First-principles data

## Ga1 In1 Rh2 Zr2 [Amm2]
PET-MAD-S 1.6 (machine-learned potential) results
alloy formation enthalpy from the P6̄m2 parent compounds ZrRhGa and ZrRhIn: 28.35 meV/atom